Simulation summary

MoReS3Se (#156), As_{Se} defect, site fraction 1/4 | PBE+rVV10L (remark: doubtful: it includes the strain energy of another functional's geometry) | substitution energy E_sub: -0.39 eV
ordered Cd0.5Zn0.5Te(11-20) slab (#156), d_slab = 6.6 Å | HSE06 | electron affinity χ: 3.21 eV
zinc oxide(100) slab (#136), d_slab = 11.0 Å | HSE06@PBE | calculated band gap: 2.72 eV [expt.: bulk ZnO (wurtzite, P63mc): band gap 3.37 eV (bulk)]
Al8Se5S3 (P3m1), neutral Se vacancy (site 5 of 5), 48-atom cell | PBE0@PBE (remark: doubtful) | calculated largest energy gap near the Fermi level: 2.324 eV
InGaAl2O6 (R3), Si substituting for Ga, 1 in 4 | PET-OMat-S (machine-learned potential) | substitution energy E_sub: -0.47 eV
zinc germanium nitride (#166), neutral V_{Ge} defect, cell size N_atoms = 28 | LDA (remark: doubtful: the moment doesn't fit the electron count, so bands are partly filled on this k-mesh) | total spin magnetic moment of the cell: 1.415 μ_B | maximum local spin moment: 0.139 μ_B
TiAl2 (#65) | r2SCAN | calculated band gap: 0.00 eV
rock-salt tantalum carbide | revPBE | N(E) within ~0.2 eV of E_F: 0.311 states/eV per atom | average v_F: 9.672 10⁵ m/s
cobalt aluminide(10-11) slab (#166), d_slab = 9.3 Å | CHGNet 0.3.0 (machine-learned potential) | surface energy σ: 0.89 J/m^2
ordered GeAs0.5P0.5 (#8) | PET-OMAD-S+D3(BJ) (machine-learned potential) | bulk modulus B: 52 GPa
Sn3Ge3Se2STe3 (#8) | PBEsol | G_H: 28.68 GPa | VRH Young's modulus: 70.39 GPa | largest normal-mode wavenumber at the simulation cell's Brillouin-zone center: 186.4 1/cm | enthalpy of mixing ΔH_mix from the R3m end members SnGeSeTe and SnGeSTe: 1.544 meV per atom | ν_VRH: 0.227 | longitudinal sound velocity v_l (polycrystalline): 3.648 km/s
Fe4PtNi3 (#65), Ir_{Pt} defect, site fraction 1/4 | PBE | lattice parameter along the a axis: 5.136 Å | lattice parameter b: 7.278 Å | cell length c: 5.143 Å | ⟨d_NN⟩ (dopant site, 12-fold coordination): 2.572 Å | per-atom volume change ΔV/V_0: -0.388 %
rock-salt HfC (Fm-3m), (001) surface, 11.5 Å film | PBEsol | surface energy σ: 1.97 J/m^2 [expt.: HfC (phase not stated): mean surface energy 1.825 J/m² (1773 K, multiphase equilibrium)]
calcium cyanamide (#166), neutral C_{N} defect, cell size N_atoms = 32 | PBE (remark: doubtful) | total spin magnetic moment of the cell: 0.999 μ_B
BeCl2 (P-3m1), sheet, 4 layers | HSE06@PBE | VBM depth below vacuum: 8.47 eV
Ta5Si3 (Fmmm), Ga substituting for Si (10-fold site), 1 in 12 | optB88-vdW (remark: doubtful: it includes the strain energy of another functional's geometry) | substitution energy E_sub: 0.44 eV
ordered HfGe0.5Si1.5 (#5) | r2SCAN | N(E) within ~0.2 eV of E_F: 0.283 states/eV per atom
Mn3AlC (#221) | PBE | maximum local spin moment: 1.306 μ_B [expt.: ordered moment 1.25 μB (perovskite type, for Mn)]
La2YLuO6 (P3m1), (11-20) surface, 5.6 Å film | PBEsol | calculated direct band gap: 2.622 eV
MoZn7 (Fm-3m), Ag substituting for Zn (next to 12 Zn), 1 in 28 | PBE | N(E) within ~0.4 eV of E_F: 0.259 states/eV per atom
ordered AlAs0.5Sb0.5 (#156) | r2SCAN | cell volume per atom: 26.1 Å³ per atom
HfAl(11-20) slab (#187), d_slab = 7.7 Å | PBE | vacuum work function: 3.20 eV
Rb2ClBr (P4/mmm), (110) surface, 5.8 Å film | PBE | VBM depth below vacuum: 5.43 eV
Rb2TeBrCl5 (#107) | r2SCAN | average electronic part of the relative permittivity: 3.258 | orientationally averaged refractive index in the long-wavelength limit: 1.805
GaBP2 (R3m), neutral Ga vacancy, 28-atom cell, from the pure elements | LDA (remark: doubtful: it includes the strain energy of another functional's geometry) | E_f: 2.04 eV
Li5Bi (#155) | PBE+D3(BJ) | N(E) within ~0.4 eV of E_F: 0.378 states/eV per atom
ordered Mg0.125Zn0.875O (#38), neutral V_{O} defect (site 1 of 5), cell size N_atoms = 32 | HSEsol | calculated largest energy gap near the Fermi level: 2.776 eV | calculated E_gap (HOMO-LUMO): 2.776 eV
Zr2Ag (#139) | PBE | lattice parameter along the a axis: 3.259 Å | cell length c: 12.08 Å [expt.: a = 3.246, c = 12.004 Å (MoSi2 type)]
hexagonal Na3Bi (P63/mmc), (10-10) surface, 4.7 Å film | LAK | electron affinity χ: 2.55 eV
2H β-gallium selenide, Cd_{Ga} defect, site fraction 1/16 | PBE+D3(BJ) (remark: doubtful) | substitution energy E_sub: 1.04 eV
Nb8As3P5 (Cm) | r2SCAN | N(E) within ~0.4 eV of E_F: 0.239 states/eV per atom
Ga2AlP2As(11-20) slab (#156), d_slab = 7.8 Å | PW91 | VBM depth below vacuum: 5.24 eV